DFT results

cubic Y2O3 in Ia-3, N on O's site
functional: r2SCAN
remark: the spin is unsure
local moment on the N atom (charge 0, in its PAW sphere): 0.53 μB